DFT results

r2SCAN+rVV10 predicts that the La2O3 (0001) facet (hexagonal phase, hydroxylated with OH, rearranged) with F in place of OH at an areal density of 7.5 nm⁻² (1.20 nm² surface cell) (remark: from a provisional projection) has a mean ICOHP per F–La bond, added F with 3 La neighbours of -2.62 eV and an average F–La ICOBI of added F atoms coordinated to 3 La of 0.29.